Simulation summary

r²SCAN predicts that W on Si's site at the Si core of the basal 90° Shockley partial in SiC in P63mc (4H polytype, Burgers vector 1/3⟨1-100⟩, line along ⟨11-20⟩, glide plane (0001), core structure: glide set, with the single-period reconstruction, one defect per 12.3 Å of line) has a distance between tungsten and its closest atom in the bulk, charge +1 of 1.98 Å, a Löwdin partial charge of W in the bulk for the +1 charge state of 1.18 e and a local magnetic moment of W in the bulk host, charge state +1 (Hirshfeld partitioning) of 0.67 μ_B.